Calculations on GaTiN in P4/mmm with r2SCAN meta-GGA yield a calculated bandgap energy of 0.00 eV. With HSE06 hybrid DFT, we obtain for KAl$_{23}$O$_{34}$ in Amm2, No. 38 a calculated bandgap energy of 3.23 eV. Calculations on RhOF in Pnma, No. 62 with HSE06 hybrid DFT yield a calculated bandgap energy of 2.69 eV. Calculations on Ra2BaIrO6 in I4/m with r2SCAN meta-GGA yield a calculated bandgap energy of 0.76 eV. With HSEsol, we obtain for BaSb2Te4 in Pnma (no spin) a calculated bandgap energy of 0.50 eV. With HSE06+D3, we obtain for C$_{6}$O$_{3}$N$_{6}$ in P2$_{1}$, No. 4 a calculated bandgap energy of 3.92 eV. Calculations on Zr$_{9}$C in Cmcm, No. 63 with r2SCAN meta-GGA yield a calculated bandgap energy of 0.00 eV. With r2SCAN meta-GGA, we obtain for CaIrGe$_{2}$ in Cmcm, No. 63 a calculated bandgap energy of 0.00 eV.